Computed values

According to LAK with a full core hole on r2SCAN geometries, an O atom (neighbours Ga at 1.87 Å (which has 4 O), Ga at 1.92 Å (4 O), In at 2.11 Å (5 O); 2.56 Å from the defect) at an O vacancy (charge +2; the missing O was bonded to 2 In and 2 Ga; nearest metals Ga at 2.2 Å, In at 2.3 Å, Ga at 2.3 Å, In at 2.7 Å and Zn at 3.0 Å) in glassy InGaZnO₄ (broadening = 1 eV, energy calibrated to expt. ZnO peak) (remark: not checked against measurements; a learned potential made the glass; includes a lasting rearrangement of the glass) has an O K-edge absorption cross section at the 1st of 4 peaks of 0.92 Mb, an absolute height of the 2nd of 4 peaks in the oxygen K-edge absorption spectrum of 0.74 Mb, a peak absorption cross section σ_peak at the oxygen K edge (3rd peak out of 4) of 0.60 Mb and an O K-edge NEXAFS peak height (absolute cross section, 4th of 4 peaks) of 0.41 Mb.